We ran r2SCAN, initial state alone on 2H-silicon carbide (element: C) and found that its mean C 1s core-electron binding energy (CEBE) neglecting final-state effects is 281.80 eV and its span of 1s core-level energies over all carbon sites without final-state effects is 0.00 eV.